Computed values

[PBEsol] NiPd3Si2 (space group P-4m2, tetragonal): lowest optical phonon at the zone centre (negative if imaginary) = 116.1 cm⁻¹